First-principles data

crystal & case & method & remark & result \\
\hline
AlN (aluminum nitride) & C replacing N adjacent to Mg replacing Al (CN–MgAl), charge 0, spin 1, about Cs symmetry, nucleus: N with 3 Al at 1.84 to 1.87 Å and 1 Mg at 1.99 Å, 3.33 Å from the atom with the most spin, mean of 2 alike & PBEsol on HSE06 geometries & the ground state is unsure & ¹⁴N Fermi contact hyperfine constant 1.34 MHz; ¹⁴N anisotropic hyperfine constant b (A∥ = a + 2b) 1.50 MHz; e²Qq/h (¹⁴N) -0.32 MHz; spin-up minus spin-down electron count in the atom's Voronoi cell 0.059 electrons \\
GaN (gallium nitride) & As replacing N adjacent to Mn replacing Ga (AsN–MnGa), charge -1, spin 5/2, about C3v symmetry, nucleus: N with 4 Ga at 1.96 to 1.99 Å, 2.68 Å from the atom with the most spin & r2SCAN on HSE06 geometries & in a test radical the isotropic part was over 25% off the all-electron value & ¹⁴N Fermi contact hyperfine constant 6.35 MHz; ¹⁴N anisotropic hyperfine constant b (A∥ = a + 2b) 0.39 MHz \\
h-boron nitride & N antisite on the B site adjacent to a B-site vacancy (NB–VB), at the measured lattice, charge -2, spin 1/2, about C1 symmetry, nucleus: N with 1 N at 1.42 Å and 2 B at 1.44 to 1.47 Å, 1.42 Å from the atom with the most spin & HSE06 & - & ¹⁴N Fermi contact hyperfine constant -1.64 MHz; ¹⁴N anisotropic hyperfine constant b (A∥ = a + 2b) 2.09 MHz; e²Qq/h (¹⁴N) 4.86 MHz; asymmetry parameter of the electric-field-gradient (EFG) tensor 0.33; spin-up minus spin-down electron count in the atom's Voronoi cell 0.031 electrons; spin-up minus spin-down s occupation in the atom's PAW sphere -0.001 electrons \\
beta-silicon nitride & B replacing Si adjacent to Mg replacing Si (BSi–MgSi), charge 0, spin 1/2, about C1 symmetry, nucleus: N with 1 N at 1.44 Å, 1 Si at 1.85 Å and 1 Mg at 2.06 Å, with the most spin & DD-PBE0 on HSE06 geometries & - & ¹⁴N Fermi contact hyperfine constant 35.3 MHz; ¹⁴N anisotropic hyperfine constant b (A∥ = a + 2b) 38.8 MHz; e²Qq/h (¹⁴N) -6.15 MHz; spin-up minus spin-down electron count in the atom's Voronoi cell 0.739 electrons \\